First-principles data

TiHfC (space group R3m), 1:1 superlattice by PBEsol => average DOS within approximately ±0.4 eV of the Fermi level 0.461 states/eV per atom
ZnAu2Ni (space group P4/mmm) by AM05 => average DOS within approximately ±0.4 eV of the Fermi level 0.440 states/eV per atom
Co3PtZr2Si2Ge2 (space group Pmm2), 1:1 superlattice by r²SCAN => average DOS within approximately ±0.4 eV of the Fermi level 0.475 states/eV per atom
In2AgCuAu8 (space group Pmmm), 1:1 superlattice by WC => average DOS within approximately ±0.4 eV of the Fermi level 0.306 states/eV per atom